Crystal, Symmetry, Case, expt., Functional, Mean electron effective mass [m_e]
hexagonal diamond Si, P6_3/mmc, at 2 GPa, Si (phase not stated) at ambient pressure: electron mass = 0.19 m_e (light electrons (smaller of two masses)), SCC-DFTB (tight binding), 0.12